{"formula": "Zn solutes at the symmetric Σ11 (332)[11̄0] tilt boundary in fcc Cu", "case": "sitting substitutionally on Cu positions, solute excess counted as 3.34 solute atoms per nm²", "xc": "r²SCAN", "d_min(Zn-Zn) [Å]": 2.53, "shortest Zn–Cu interatomic distance [Å]": 2.54, "Bader charge q_B of the Zn impurity [e]": 0.21, "GB expansion along the plane normal, referenced to the clean GB [Å]": 0.05}